Simulation summary

beta-gallium sesquioxide, Li_i-Ca_Ga pair, charge +1, spin 1/2, on the Ga site with 6 O at a mean 2.00 Å, about C1 symmetry, nucleus: Ga with 6 O at 1.94 to 2.07 Å, 4.39 Å from the atom with the most spin by PBEsol on HSE06 geometries (remark: the isotropic part lacks core polarization) → isotropic ⁶⁹Ga hyperfine coupling a -11.9 MHz, axial ⁶⁹Ga hyperfine coupling b (A∥ = a + 2b) 0.81 MHz
alpha-gallium mononitride, Fe_Ga-Al_Ga pair, charge 0, spin 5/2, about C1 symmetry, nucleus: Ga with 4 N at 1.94 to 1.95 Å, 3.18 Å from the atom with the most spin, the higher in isotropic coupling's size of 2 such by PBEsol on HSE06 geometries (remark: the isotropic part lacks core polarization) → isotropic ⁶⁹Ga hyperfine coupling a 10.3 MHz, axial ⁶⁹Ga hyperfine coupling b (A∥ = a + 2b) 1.18 MHz
zincblende gallium monophosphide, V_Ga-Te_P pair, charge +1, spin 3/2, about C3v symmetry, nucleus: Ga with 3 P at 2.34 to 2.35 Å and 1 Te at 2.68 Å, 4.58 Å from the atom with the most spin, mean of 3 alike by PBEsol on HSE06 geometries (remark: the ground state is unsure; not a gapped ground state in this method; the isotropic part lacks core polarization) → isotropic ⁶⁹Ga hyperfine coupling a 5.18 MHz, axial ⁶⁹Ga hyperfine coupling b (A∥ = a + 2b) 2.45 MHz
zinc-blende GaAs (F-43m), Zn on Ga's site next to a vacancy of As, charge -1, spin 1/2, about Cs symmetry, nucleus: Ga with 4 As at 2.45 to 2.46 Å, 4.15 Å from the atom with the most spin by r²SCAN on HSE06 geometries (remark: this charge is never the stable one; the isotropic part lacks core polarization; in a test radical the isotropic part was over 25% off the all-electron value) → isotropic ⁶⁹Ga hyperfine coupling a 123 MHz, axial ⁶⁹Ga hyperfine coupling b (A∥ = a + 2b) 5.86 MHz